First-principles data

According to DFT (r2SCAN), SrAu5Sb2 (space group Immm) has an EFG Vzz (Sr) of 4.67 ×10²¹ V/m², a strontium electric field gradient (EFG) asymmetry parameter of 0.35, a magnitude of CQ(Sr) of 34.4 MHz, a highest NQR transition frequency for Sr of 5.68 MHz, an EFG Vzz (Sb) of 1.12 ×10²¹ V/m² and an antimony electric field gradient (EFG) asymmetry parameter of 0.57.
At the r2SCAN+rVV10 shifted to the HSE06 gap level, Na2YSbTe4 (space group P2/m) shows a calculated optical absorption onset relative to Eg of 0.49 eV, a photon energy hν at the 10 per micron onset of direct absorption of 2.17 eV, a direct absorption coefficient at 589 nm of 5.3 per μm and a maximum theoretical PV efficiency for a 0.5-micrometer-thick absorber (direct absorption only) of 18.4 %.
According to DFT (r2SCAN), MgPt5Ag2 (space group I4/mmm) has a Drude plasma frequency of 4.44 eV, an RMS Fermi velocity of 3.77 ×10⁵ m/s, a figure of merit ρ0λ of 12.6 ×10⁻¹⁶ Ω m², a minimum plasma energy ħω_p of 3.32 eV, a highest plasma frequency ωp in any direction of 4.91 eV and a resistivity–mean free path product along the best axis of 9.75 ×10⁻¹⁶ Ω m².
At the DFT (r2SCAN) level, CaHf4Rh5 (space group P4/mmm) shows an imaginary part of the dielectric constant due to interband transitions at 0.5 eV of 98, an imaginary part of the dielectric constant due to interband transitions at 0.75 eV of 56, an imaginary part of the dielectric constant due to interband transitions at 1 eV of 27, an imaginary part of the dielectric constant due to interband transitions at 1.25 eV of 15, an imaginary part of the dielectric constant due to interband transitions at 1.5 eV of 14 and an imaginary part of the dielectric constant due to interband transitions at 2 eV of 9.9.
At the DFT (r2SCAN) level, Ca2Au3ZnGa4 (space group P-4m2) shows an EFG Vzz (Ca) of 1.32 ×10²¹ V/m², a calcium electric field gradient (EFG) asymmetry parameter of 0.04, a magnitude of CQ(Ca) of 1.30 MHz, a highest NQR transition frequency for Ca of 0.278 MHz, an EFG Vzz (Zn) of -1.41 ×10²¹ V/m² and a zinc electric field gradient (EFG) asymmetry parameter of 0.00.
At the r2SCAN + spin-orbit coupling level, CsIn(HPO4)2 (space group P21/c) shows a valence-band spin-splitting energy of 0.00 meV, a spin-splitting parameter α of the valence band of 0.00 eV Å, a magnitude of the conduction-band spin splitting of 0.00 meV and a coefficient α of the linear-in-k spin splitting in the conduction band of 0.00 eV Å.
According to r2SCAN+rVV10 shifted to the HSE06 gap, MgHg2CdS4 (space group I-42m) has a refractive index extrapolated to infinite wavelength of 2.43, a high-frequency dielectric constant ε∞ of 5.93, a n at 589 nm of 2.69, a long-wavelength refractive-index anisotropy of 0.015, a birefringence at a wavelength of 589 nm of 0.019 and a photon energy hν at the 1 per micron onset of direct absorption of 1.76 eV.
According to r2SCAN shifted to the HSE06 gap, Cu3VO6 (space group Cmc21) has a refractive index extrapolated to infinite wavelength of 2.40, a high-frequency dielectric constant ε∞ of 5.76, a n at 589 nm of 2.73, a long-wavelength refractive-index anisotropy of 0.480, a birefringence at a wavelength of 589 nm of 0.653 and a photon energy hν at the 1 per micron onset of direct absorption of 2.46 eV.